VMo2 (space group I4/mmm), neutral C interstitial, 27-atom cell | PBEsol+DMFT | largest long-lived d-shell local moment in the paramagnetic state 0.126 μ_B | highest instantaneous on-site magnetic moment of the d electrons 1.825 μ_B
Ir5Cr (space group P-62m) | DFT-PBEsol | calculated band gap 0.00 eV
Nb2Ru2CN (space group Imma) | hybrid DFT (HSE06) | bulk elastic modulus 313 GPa
Sb4Te3 (space group R-3m), Mg substituting for Sb (6-fold site), 1 in 16 | DFT (r2SCAN) | energy of substitution -1.83 eV
IrFe8 (space group I4/mmm) | N12 (remark: doubtful: it includes the strain energy of another functional's geometry) | formation energy from the elements 0.02 eV per atom
Co8Ge5Si3 (space group R3) | vdW-DF-cx | density of states within about 0.4 eV of the Fermi energy 0.549 states/eV per atom
Ni3Ir (space group P4/mmm) | DFT (r2SCAN) | calculated band gap 0.00 eV
SnTi3O8 (space group P2) | hybrid DFT (HSE06) | calculated density 5.109 g/cm^3 | mean nearest-neighbour distance 1.894 Å | average bond length from Ti to its 6 closest atoms 1.973 Å | average bond length from Sn to its 6 closest atoms 2.056 Å
AlFeGd3S7 (space group P63) | ωB97X (remark: doubtful: the run may have ended in a false, metastable or unconverged electronic or spin state) | calculated largest energy gap near the Fermi level 7.810 eV | calculated HOMO-LUMO energy gap ΔE_HL 7.810 eV
BiIrP(010) surface (space group P21/c), slab thickness = 9.4 Å | vdW-DF3-opt1 (remark: doubtful: it includes the strain energy of another functional's geometry) | surface energy 1.25 J/m2
Ba2TaRuO6 (space group P4/mmm), P substituting for O (next to 2 Ta), 1 in 24 | PBEsol+DMFT | largest long-lived d-shell local moment in the paramagnetic state 0.815 μ_B | highest instantaneous on-site magnetic moment of the d electrons 1.482 μ_B
WNb3Si2C6 (space group P3m1), point defect Ta_Nb (site 1 of 3), site fraction 1/9 | DFT (LDA) (remark: doubtful: it includes the strain energy of another functional's geometry) | energy of substitution -0.17 eV
Zr4MoHfN6 (space group Pm) | DFT-PBEsol | bulk elastic modulus 280 GPa
Cu5RuTi6 (space group P4mm), point defect Ti_Ru⁰, supercell of 48 atoms | DFT (r2SCAN) | density of states within about 0.4 eV of the Fermi energy 0.709 states/eV per atom
PtPd9Ag2 (space group P4/mmm), neutral Ag-on-Pd antisite (site 2 of 4), 24-atom cell | DFT-PBEsol | density of states within about 0.4 eV of the Fermi energy 1.275 states/eV per atom
SnNi2Y2 (space group P2/m) | PBEsol+DMFT | largest long-lived d-shell local moment in the paramagnetic state 0.051 μ_B | highest instantaneous on-site magnetic moment of the d electrons 0.994 μ_B | quasi-particle mass in units of the bare band mass 1.157
Sn7GeSi6C2 (space group Pm) | DFT (r2SCAN) | density of states within about 0.4 eV of the Fermi energy 0.104 states/eV per atom | alloy formation enthalpy from the R3m parent compounds Ge4Si3C and Sn4Si3C -0.208 meV per atom
CaZrFe4Si4 (space group P4/mmm), neutral Zr-on-Fe antisite, 40-atom cell | DFT-PBEsol | density of states within about 0.4 eV of the Fermi energy 0.934 states/eV per atom | largest local magnetic moment (spin contribution) 0.023 μ_B | spin polarization ratio near the Fermi energy -0.52 %
InCu3Au4 (space group Fmmm) | TM | density of states within about 0.4 eV of the Fermi energy 0.315 states/eV per atom
AlAgY(10-10) surface (space group P-62m), slab thickness = 12.4 Å | WC (remark: doubtful: it includes the strain energy of another functional's geometry) | surface energy 1.52 J/m2
VCs2Cl4Br2 (space group I4/mmm), point defect Sr_Cs, site fraction 1/8 | DFT (r2SCAN) | length of lattice vector a 7.310 Å | cell length c 10.62 Å | ΔV/V (per-atom volumes) -0.693 %
La12AsPS10 (space group C2/m) | PET-OMat-S (machine-learned potential) | G_H 35.08 GPa | Hill-averaged Young's modulus 91.27 GPa | frequency of the highest optical mode at Γ in the computed cell 260.1 cm-1 | alloy formation enthalpy from the C2/m parent compounds La6PS5 and La6AsS5 0.196 meV per atom | Poisson's ratio (Voigt–Reuss–Hill average) 0.301 | longitudinal acoustic velocity (polycrystalline average) 4.697 km/s
Ga6AuRu5 (space group Immm) | PET-OMAD-S (machine-learned potential) | formation energy from the elements -0.33 eV per atom
SnTaTi(001) surface (space group I4/mmm), slab thickness = 21.9 Å | hybrid DFT (HSE06) | E_vac − E_F 4.13 eV
TiVRuSn (space group F-43m), (110) surface, 4.4 Å film | hybrid DFT (HSE06) | density of states within about 0.2 eV of the Fermi energy 0.227 states/eV per atom | spin polarization ratio near the Fermi energy 60.54 % | largest local magnetic moment (spin contribution) 2.532 μ_B
PdS(11-20) surface (space group P63/mmc), slab thickness = 9.0 Å | BLYP | calculated band gap 0.00 eV; vs lab value: bulk PdS (P42/m): band gap 1.6 eV
Sc5Co2Ag (space group Fmmm), neutral Ag vacancy, 32-atom cell, from the pure elements | DFT-PBEsol | formation energy E_f 1.42 eV
AgNiSr3 (space group P-1), point defect B_i⁰, 30-atom cell, chemical potentials of the pure elements | r2SCAN+rVV10 | formation energy E_f -0.21 eV
TiPd2 (space group I4/mmm), (001) surface, 17.2 Å film | DFT (LDA) (remark: doubtful: it includes the strain energy of another functional's geometry) | surface energy 2.11 J/m2
Al3GaIn3P7 (space group Cm), point defect V_P⁰ (site 3 of 7), supercell of 42 atoms | DD-r2SCANH (remark: doubtful) | calculated largest energy gap near the Fermi level 0.331 eV | total magnetization of the cell 1 μ_B
Hf2S(11-20) surface (space group P63/mmc), slab thickness = 10.0 Å | hybrid DFT (HSE06) | density of states within about 0.2 eV of the Fermi energy 0.368 states/eV per atom
ZrRhAs (space group P31m), neutral H interstitial, 27-atom cell | r2SCAN+SOC | density of states within about 0.4 eV of the Fermi energy 0.453 states/eV per atom